Simulation summary

Y2Cr2CSi2 (space group C2/m), (100) surface, 8.5 Å film / r²SCAN / E_surf 1.98 J/m^2